First-principles data

With PET-OMAD-S (machine-learned potential), we obtain for Sn₂Sc₆Si (P6̄2m, No. 189) (remark: without LO-TO splitting) an ω_max(Γ) of 342 cm-1.

With MACE-MPA-0 (machine-learned potential), we obtain for Pt₂Mg₃Ba₂ (C2/m, No. 12) (remark: without LO-TO splitting) an ω_max(Γ) of 266 cm-1.

Calculations on Hf2TiMoN2 (Amm2) with PBEsol (remark: without LO-TO splitting) yield an ω_max(Γ) of 624 cm-1.

With PET-MAD-S 1.6 (machine-learned potential), we obtain for Cu₃ZrHf (Cmcm, No. 63) (remark: without LO-TO splitting) an ω_max(Γ) of 254 cm-1.

Calculations on TiMnO4 (P2/c) with SevenNet-0 (machine-learned potential) (remark: not the ground state; without LO-TO splitting) yield an ω_max(Γ) of 638 cm-1.

With PBEsol, we obtain for Nb4AuAlC2 (P-6m2) (remark: without LO-TO splitting) an ω_max(Γ) of 657 cm-1.

Calculations on Bi₂SrBaLi₂ (P3̄m1, No. 164) with PBEsol (remark: without LO-TO splitting) yield an ω_max(Γ) of 336 cm-1.

Calculations on InCuRhNb (F4̄3m, No. 216) with PBEsol (remark: without LO-TO splitting) yield an ω_max(Γ) of 188 cm-1.

With PBEsol, we obtain for Cu₃GeO₄ (Pmn2₁, No. 31) (remark: without LO-TO splitting) an ω_max(Γ) of 714 cm-1.

With PET-OMat-S (machine-learned potential), we obtain for LaZnAsN (R3m) (remark: without LO-TO splitting) an ω_max(Γ) of 514 cm-1.

With MEAM (force field), we obtain for Pd₈Mo (I4/mmm, No. 139) (remark: without LO-TO splitting) an ω_max(Γ) of 209 cm-1.

Calculations on Zn₂LaMg₂ (I4/mmm, No. 139) with PBEsol (remark: without LO-TO splitting) yield an ω_max(Γ) of 268 cm-1.

Calculations on YLuO₄ (Cm, No. 8) with MACE-MPA-0 (machine-learned potential) (remark: without LO-TO splitting) yield an ω_max(Γ) of 888 cm-1.

With PBEsol, we obtain for V₂GeO₆ (C2/m, No. 12) (remark: without LO-TO splitting) an ω_max(Γ) of 789 cm-1.

Calculations on Ni6SiS2 (I4mm) with MACE-MPA-0 (machine-learned potential) (remark: without LO-TO splitting) yield an ω_max(Γ) of 394 cm-1.

Calculations on Mg2HgZnTe4 (P3m1) with PET-MAD-S 1.6 (machine-learned potential) (remark: without LO-TO splitting) yield an ω_max(Γ) of 284 cm-1.